r²SCAN gives Ti diffusing along a symmetric Σ5 (210)[001] tilt boundary in BCC tungsten (remark: this method missed its lab check; may depend on the cell's width) an activation energy in the easiest direction minus the bulk's of -2.57 eV and an activation energy in the easiest direction minus the bulk's, plus the segregation energy of -2.66 eV. PBEsol predicts that bismuth grain-boundary diffusion along the CSL Σ5 (210)[001] symmetric tilt boundary in face-centred cubic copper (remark: the same calculation in r2SCAN missed its lab check; may depend on the cell's width) has an activation energy in the easiest direction minus the bulk's of 0.22 eV and an activation energy in the easiest direction minus the bulk's, plus the segregation energy of -1.64 eV.